| compound | symmetry | system | method | computed bandgap energy [eV] |
|---|---|---|---|---|
| AlCsAsH | P3m1, #156 | (0001) biaxial strain, ε = +1.6% | GW (G0W0 from PBE) | 2.5 |